First-principles data

crystal  symmetry  case  functional  remark  result
two-atom system of uncharged Ti and Ru in free space  -  lowest electronic state found, relative to the separate atoms  scalar-relativistic r2SCAN  not checked against measurements  interatomic potential at 0.6 Å 931.0 eV; interatomic potential at 0.7 Å 525.1 eV; interatomic potential at 0.8 Å 293.4 eV
SrZn5  P6/mmm  r2SCAN structure  PBEsol + Boltzmann transport with a constant relaxation time  the same calculation in r2SCAN missed its lab check on Hall coefficients for a constant mean free path  ordinary R_H (B ∥ a, B → 0, 295 K) 0.129 ×10⁻¹⁰ m³/C; low-field ordinary Hall coefficient R_H at 295 K for B ∥ c 0.855 ×10⁻¹⁰ m³/C; ordinary Hall coefficient R_0 in the weak-field limit at 295 K, averaged over directions (negative for electron-like carriers) 0.371 ×10⁻¹⁰ m³/C
the reaction SiH2N(CH3)2* → N(CH3)2* + SiH2* on Mo(111)  -  -  optB88-vdW//rev-vdW-DF2  the same calculation in rev-vdW-DF2 missed its lab check  intrinsic activation energy of the surface step, from the adsorbed reactant 0.60 eV
post-reaction complex of the ligand exchange SnCl4 + Zn(C2H5)2 → Sn(C2H5)Cl3 + Zn(C2H5)Cl in the gas phase  -  singlet  ωB97X-D3(BJ)  -  r_Zn–Cl (bond formed during the reaction) 2.19 angstrom; bond order (Mayer) of the Zn–Cl bond formed on going from reactants to products 0.80
clean NiSi(010) slab (Miller indices referred to the Pnma cell with b shortest)  -  surface Si atom (bonded to 4 Ni and Si, and to Si of the adsorbate; 0.1 Å above the adsorbate-free surface's top heavy atom) beside reacted SiHCl3 (split into Cl2HSi (on Ni and Si) and Cl (on Si)), coverage 0.89 per nm²  r2SCAN+rVV10  the thin slab distorts; the surface is metastable, as it has a lower form; other products may be lower  minimum Si–Ni bond length 2.33 angstrom; Si-Ni bond length (max) 2.42 angstrom; bond distance R(Si–Si) 2.45 angstrom; Si–Si bond length to the adsorbate 2.31 angstrom
c-boron arsenide  -  P-for-As substitution, neutral  PBEsol (partly with r2SCAN force constants) + T-matrix and Boltzmann transport  the same calculation in r2SCAN missed its lab check  threshold defect concentration (10% decrease in lattice thermal conductivity κ_lat, 300 K) 1.2e+18 cm⁻³; threshold defect concentration (50% decrease in lattice thermal conductivity κ_lat, 300 K) 1.4e+19 cm⁻³
single Ag adatom on a pseudomorphic Ag overlayer one atomic layer thick on Pt(111)  -  -  RPBE  the same calculation in r2SCAN+rVV10 missed its lab check on metal adatoms; the added element's arrangement is assumed  adatom adsorption energy, E_ads = E(slab+atom) − E(slab) − E(atom) -1.672 eV
single Pt atom on suspended single-layer 1T-HfS2 with one V_S in the top face  -  where it lands from above, in a periodic sheet of 47 atoms  HSE06+rVV10 on r2SCAN+rVV10 geometries  -  E_HOMO vs. vacuum level on the side with the atom -7.02 eV; bottom empty electronic level, measured from the vacuum level on the side where the atom sits -4.77 eV
GeSi3  P-4m2  Co-for-Si substitution, an ordered alloy, on the 1c site with 4 Si neighbours at a mean 2.36 Å  hybrid DFT (HSE06)  a charge may not be stable; this method missed its lab check  highest stable charge state 1 e; lowest stable charge state -2 e
amorphous In-Ga-Zn oxide (In:Ga:Zn = 2:1:2)  -  O atom (bonded to 1 In and 2 Zn at 1.87 to 2.09 Å), defect-free, quenched sample 4  HSE06 on r2SCAN geometries  such values missed their lab check; a learned potential made the glass  C_Q (e²qQ/h) of ¹⁷O 4.90 MHz
wurtzite Al0.75Sc0.25N doped with Si (6.25% of cation sites), charge-compensated by cation vacancies (2.08% of cation sites)  -  stress-free, one quasi-random Al32Sc12Si3N48 cell  r2SCAN+rVV10  -  crystal volume per cation-sublattice site 22.31 Å^3; c/a ratio 1.554; ū (cell-averaged internal parameter) 0.3927
free-standing Hf0.5Zr0.5O2 slab (parent phase: non-polar orthorhombic Pbcn, orientation: (100), cation layers: 6)  -  indexed on a 4.9 × 5.7 × 5.2 Å cell, Hf and Zr in alternate planes, with 1 H2O taken up on each face per 30 Å² cell  r2SCAN+rVV10  not checked against measurements  mean bond distance from surface O to its 2 nearest-neighbor cations 1.98 angstrom; mean Bader charge of 2-coordinate oxygen at the surface -1.22 e; mean bond distance from surface O to its 3 nearest-neighbor cations 2.10 angstrom; mean Bader charge of 3-coordinate oxygen at the surface -1.33 e; ⟨M–OH⟩ bond length for surface OH on 1 metal center 2.13 angstrom; net Bader charge averaged over surface OH units each bonded to 1 metal ion -0.72 e